Calculated properties

Calculations on C26H20CoN10S2 (space group C2/m) with r2SCAN+rVV10 yield a Co-projected ⟨ω_ph⟩ of 197 cm⁻¹, a C-projected ⟨ω_ph⟩ of 857 cm⁻¹, a N-projected ⟨ω_ph⟩ of 745 cm⁻¹, a H-projected ⟨ω_ph⟩ of 1643 cm⁻¹ and a S-projected ⟨ω_ph⟩ of 205 cm⁻¹. Calculations on V2H (space group I41/amd) with DFT-r2SCAN yield an electron–phonon coupling constant λ of 0.67, a Σλ_ν/λ for the three lowest phonon branches (ν = 1–3) of 28 %, a critical temperature for superconductivity of 5.6 K, a T_c^aniso of 6.6 K, a McMillan T_c of 6.3 K and a T_c^AD of 6.5 K. Calculations on holes in AgTiVO5 (space group C2/c) with HSE06 + SOC (remark: The holes are so heavy that they may hop rather than move in bands, which the calculation assumes) yield a maximum PF/τ at 300 K of 15 ×10¹⁰ W/(m K² s), a maximum PF/τ at 600 K of 16 ×10¹⁰ W/(m K² s) and a maximum PF/τ at 900 K of 15 ×10¹⁰ W/(m K² s). With r2SCAN + SOC, we obtain for positive charge carriers (holes) in BaAs2P (space group C2/m) (remark: The undoped crystal's own electrons and holes change the coefficient by 10 μV/K or more up to 10¹⁸ per cm³ at 600 K and up to 10¹⁹ at 900 K, and the second set's often at heavier doping and lower temperature too. Those values, of which some even have their sign reversed, hang on the gap, and on giving electrons and holes the same relaxation time. r2SCAN usually makes a gap too narrow. HSE06 gives these bands a gap of 0.91 eV) a (PF/τ)_max (300 K, abs(S) ≥ 100 μV/K) of 5.8 ×10¹⁰ W/(m K² s). Calculations on conduction electrons in MoV2O8 (space group C2/m) with HSE06 + SOC yield a maximum PF/τ at 300 K of 6.0 ×10¹⁰ W/(m K² s), a maximum PF/τ at 600 K of 12 ×10¹⁰ W/(m K² s) and a maximum PF/τ at 900 K of 17 ×10¹⁰ W/(m K² s). Calculations on CrB-type AlHf with DFT-r2SCAN yield an average on-site force constant of Hf of 152 N/m and an average on-site force constant of Al of 142 N/m. Calculations on FeP4 (space group C2221) with DFT-r2SCAN yield a refractive index for light polarized along the a axis of 4.234, a n_b of 4.029 and a refractive index n_c (E ∥ c) of 4.193. With DFT-HSE06, we obtain for YCrO4F (space group C2/m) an electronic contribution to the dielectric constant of 3.14, an index of refraction (n) of 1.77, an optical anisotropy Δn of 0.066, a normal-incidence reflectivity from ε_∞ of 0.078 and an electronic polarizability of 10.4 Å³ per formula unit. Calculations on delafossite-type NbCuN2 with DFT-r2SCAN (remark: without LO-TO splitting) yield a top zone-centre optical mode of 777 cm⁻¹. With r2SCAN + SOC, we obtain for conduction electrons in AlZnAgF6 (space group P-31c) a Seebeck coefficient at 300 K and a carrier concentration of 1e+18 cm⁻³ of -412 μV K⁻¹, a Seebeck coefficient at 300 K and a carrier concentration of 1e+19 cm⁻³ of -220 μV K⁻¹ and a Seebeck coefficient at 300 K and a carrier concentration of 1e+20 cm⁻³ of -71 μV K⁻¹. Calculations on EuSeO3Cl (space group Pnma) with DFT-r2SCAN yield a √⟨u_a²⟩ of Cl at 298 K of 0.152 Å, a square root of the b-axis mean-square displacement of Cl at 298 K of 0.235 Å, an rms displacement of Cl along c at 298 K of 0.142 Å, a √⟨u_a²⟩ of O at 298 K of 0.162 Å, a square root of the b-axis mean-square displacement of O at 298 K of 0.127 Å and an rms displacement of O along c at 298 K of 0.153 Å. With DFT-r2SCAN, we obtain for BiCu6O8 (space group Fm-3m) a mean phonon frequency of 323 cm⁻¹, a Debye temperature θ_D from the average phonon frequency of 620 K, a width of the largest phonon bandgap of 44 cm⁻¹, a vibrational zero-point energy of 60.1 meV/atom and a c_V(298 K) of 0.416 J/g·K. Calculations on BaSi6N8 (space group Imm2) with DFT-r2SCAN yield a maximum longitudinal piezoelectric modulus e of 0.65 C/m², a maximum longitudinal piezoelectric strain coefficient of 1.9 pC/N, a max. shear d coefficient of 4.0 pC/N, a magnitude of the hydrostatic piezoelectric strain constant of 2.1 pC/N, a maximum longitudinal piezoelectric voltage coefficient of 20.6 mV m/N and a largest electromechanical coupling k_t² of 1.1 %. Calculations on CoZnMgF6 (space group P-31c) with r2SCAN+U and HSE06 yield a static ε_r of 6. With r2SCAN+U+rVV10, we obtain for TiOCl (titanium(III) oxychloride) (space group Pmmn) an E_f of -2.7 eV/atom. Experiment gives TiOCl (Pmmn) a formation enthalpy of -180 kcal/mol (298 K). With DFT-r2SCAN, we obtain for InAl3P4 (space group P-43m) a specific heat c at T = 300 K of 0.528 J/g·K. With DFT-r2SCAN, we obtain for VBaTeO6 (space group P-31c) (600 K) a frequency below which phonons contribute 50% of κ_L in 100 nm grains of 60 cm⁻¹ and a frequency below which phonons contribute 90% of κ_L in 100 nm grains of 302 cm⁻¹. Calculations on positive charge carriers (holes) in Sc2O2Se (space group P6_3/mmc) with r2SCAN + SOC yield a Seebeck coefficient at 900 K and a carrier concentration of 1e+18 cm⁻³ of 628 μV K⁻¹, a Seebeck coefficient at 900 K and a carrier concentration of 1e+19 cm⁻³ of 431 μV K⁻¹, a Seebeck coefficient at 900 K and a carrier concentration of 1e+20 cm⁻³ of 243 μV K⁻¹ and a Seebeck coefficient at 900 K and a carrier concentration of 1e+21 cm⁻³ of 104 μV K⁻¹. Calculations on CaB2N2H10 (calcium amidoborane) (space group C2) with r2SCAN+rVV10 and r2SCAN (remark: signs depend on the cell's orientation) yield an e14 coefficient of -0.14 C/m², an e16 coefficient of -0.31 C/m², an e21 coefficient of -0.06 C/m², an e22 coefficient of -0.42 C/m², an e23 coefficient of 0.12 C/m² and an e25 coefficient of -0.05 C/m². Calculations on MgCu2GeSe4 (space group I-42m) with DFT-r2SCAN yield a combined compliance S11 + S12 (0 K) of 13.8 1/TPa, a S13 at 0 K of -8.91 1/TPa and a S33 at 0 K of 24.2 1/TPa. Calculations on Eu2RbBr5 (space group I4/mcm) (300 K) with r2SCAN+rVV10 yield a median speed of the phonons responsible for heat conduction along the hardest heat-flow direction of 0.94 km s⁻¹ and a median τ_ph (heat carriers, lowest-κ direction) of 8.9 ps. Calculations on Si (space group P21/m) with DFT-r2SCAN yield a dimensionless Fröhlich hole–phonon coupling constant of 0.004, a hole polaron stabilization energy of 0.16 meV and an effective longitudinal optical phonon frequency of 38 meV. Calculations on conduction electrons in MgS2O7 (magnesium pyrosulfate) (space group P-1) with r2SCAN + SOC yield a Seebeck coefficient at 600 K and a carrier concentration of 1e+18 cm⁻³ of -525 μV K⁻¹, a Seebeck coefficient at 600 K and a carrier concentration of 1e+19 cm⁻³ of -328 μV K⁻¹, a Seebeck coefficient at 600 K and a carrier concentration of 1e+20 cm⁻³ of -148 μV K⁻¹ and a Seebeck coefficient at 600 K and a carrier concentration of 1e+21 cm⁻³ of -35 μV K⁻¹. Calculations on Zn(NO3)2·2H2O (space group P21/c) with r2SCAN and r2SCAN+rVV10 yield an electronic contribution to the dielectric constant of 2.55, an ionic contribution to the dielectric constant of 3.21, an index of refraction (n) of 1.60, an optical anisotropy Δn of 0.161, a normal-incidence reflectivity from ε_∞ of 0.053 and an electronic polarizability of 11.2 Å³ per formula unit. Calculations on conduction electrons in BaV2O6 (barium metavanadate) (space group C222) with HSE06 + SOC yield a Seebeck coefficient at 900 K and a carrier concentration of 1e+18 cm⁻³ of -780 μV K⁻¹, a Seebeck coefficient at 900 K and a carrier concentration of 1e+19 cm⁻³ of -582 μV K⁻¹, a Seebeck coefficient at 900 K and a carrier concentration of 1e+20 cm⁻³ of -383 μV K⁻¹ and a Seebeck coefficient at 900 K and a carrier concentration of 1e+21 cm⁻³ of -182 μV K⁻¹. Calculations on La4N2Te3 (space group C2/m) (600 K) with r2SCAN+rVV10 yield a median speed of the phonons responsible for heat conduction along the easiest heat-flow direction of 1.3 km s⁻¹ and a median heat-carrier lifetime in the most thermally conductive direction of 3.2 ps. With r2SCAN+rVV10, we obtain for RbCs2As (space group P6_3/mmc) an rms vibrational amplitude of cesium along a single axis at T = 298 K of 0.216 Å, an rms vibrational amplitude of rubidium along a single axis at T = 298 K of 0.247 Å and an rms vibrational amplitude of arsenic along a single axis at T = 298 K of 0.171 Å. Calculations on PtFeSbO6 (space group P-31c) (600 K) with r2SCAN+U yield a lattice contribution to the thermal conductivity parallel to a of 7.0 W/m-K, a lattice thermal conductivity κ_l in the b direction of 7.0 W/m-K and a LTC along the c-axis of 5.1 W/m-K. With r2SCAN+U, we obtain for γ-cobalt metavanadate (600 K) a lattice contribution to the thermal conductivity parallel to a of 2.7 W/m-K, a lattice thermal conductivity κ_l in the b direction of 2.7 W/m-K and a LTC along the c-axis of 2.8 W/m-K. With DFT-r2SCAN, we obtain for AgAlSiSe4 (space group I-4) an ordinary refractive index of 2.536 and a refractive index n_c (E ∥ c) of 2.490. Calculations on Nd2CoPtO6 (space group P21/c) (at 600 K) with r2SCAN+U yield a frequency below which phonons contribute 50% of κ_L in 100 nm grains of 62 cm⁻¹ and a frequency below which phonons contribute 90% of κ_L in 100 nm grains of 213 cm⁻¹. With r2SCAN+rVV10, we obtain for Al3InTe4 (space group P6_3mc) (300 K) a median mean free path of heat carriers of 72 nm, a median group velocity v_g of the heat carriers of 1.6 km s⁻¹ and a median lifetime of heat-carrying phonons of 34 ps.